First-principles data

[r2SCAN on r2SCAN+rVV10 geometries] hydroxylated α-Al2O3 (0001) facet with bridge-bonded OH at a surface concentration of 15.3/nm², Cl atom (in Cl2Hf; bonded to Hf; accepting an H bond from O) of the adsorbed product of the step O-H* + O-HfCl3* → (O)2HfCl2* + HCl (earlier: HfCl4 binds at O-H and loses Cl as HCl), coverage 0.73 per nm² (remark: the product may have lower forms): ground-state partial charge on Cl from Bader analysis = -0.72 e, Bader charge of Cl with the core hole (hole charge included) = 0.05 e, adsorbate's uptake of Bader electrons in response to core ionisation (overstates the charge transfer) = 0.23